Computed values

1. the product complex of the gas-phase ligand exchange GaF3 + BBr3 → GaBrF2 + BBr2F, singlet: ωB97X-D3(BJ) B-F distance (bond that the reaction forms) 1.35 Å, B-F Mayer bond order (bond that the reaction forms) 1.08